ZrSiTe4 [Cmc21] by r2SCAN+rVV10 -> energy above hull 14 meV/atom, cohesive energy 4.04 eV/atom, density 5.95 g/cm³, formation energy with spin-orbit coupling -0.560 eV/atom